crystal  symmetry  case  theory  result
monoclinic Ag2GaAlO4  P2/c  (12-1) surface plane  r2SCAN  ionization potential 5.38 eV
monoclinic BaSrSiS4  P2_1/m  -  HSE06  computed least direct gap 4.04 eV; computed band gap with spin-orbit coupling 3.92 eV
monoclinic Sc5O6  C2/m  -  r2SCAN  formation energy -3.42 eV per atom
rhombohedral La3Pd4  R-3  -  PBEsol  shear modulus 17 GPa; Young's modulus 48 GPa
orthorhombic TaRhSi  Pnma  -  r²SCAN+rVV10  shear modulus 135 GPa; Young's modulus 345 GPa
monoclinic Al48Ge11O94(CO2)  C2/m  -  r2SCAN  formation energy -2.91 eV per atom
tetragonal LiCd2GaS4  I-42m  neutral Cd vacancy defect (Vac_Cd), Cd-rich  r²SCAN+rVV10  formation energy 4.27 eV
shandite-type Co3InSnS2  -  -  r2SCAN  electronic permittivity by r2SCAN 30.37